First-principles data

At the LC-ωPBE level, an O_3≡Si• defect near the SiO2/Si(001) interface (model 3) (3.6 Å into the amorphous SiO2 from interface 2, total charge 0, reaction: Si• + NH3 → Si-NH2 + H) (remark: one path at one site in one model; the bonds that change differ from those named; not checked against measurements) shows an energy of the transition state relative to the neutral dangling bond alone and NH3 in the gas of 0.46 eV.